1. amorphous Si3N4 with 4.3 NH2 and 4.3 NH per nm², reaction N-H* + MoCl5 → N-MoCl4* + HCl at a full inhibitor layer of phenol (bound by phenol → C6H5O* + H*; 1.7 per nm²), less one molecule per cell,, 1.16 nm² cell: r²SCAN+rVV10 (remark: one patch of a glass that a learned potential made; the slab has a lower form) Mo–N distance between the reacting atoms in the transition state 2.19 angstrom, N–H distance between the reacting atoms in the transition state 1.05 angstrom, Mo–Cl distance between the reacting atoms in the transition state 3.14 angstrom, H–Cl distance between the reacting atoms in the transition state 1.99 angstrom
2. wurtzite-type CoO(0001) surface with a bridging OH coverage of 5.7 nm⁻² (model of the native oxide of Co), reaction [C6H6N]* + MoO2Cl2 → Cl* + [C6H6N]MoO2Cl at a full inhibitor layer of aniline (bound by aniline + OH* → C6H6N* + H2O; 3.6 per nm²), less one molecule per cell,, 1.40 nm² periodic slab model: r²SCAN+rVV10 (remark: an unconfirmed saddle) Mo–N distance between the reacting atoms in the transition state 2.10 angstrom, Cl–Co distance between the reacting atoms in the transition state 2.29 angstrom, Mo–Cl distance between the reacting atoms in the transition state 3.12 angstrom, N–Co distance between the reacting atoms in the transition state 3.36 angstrom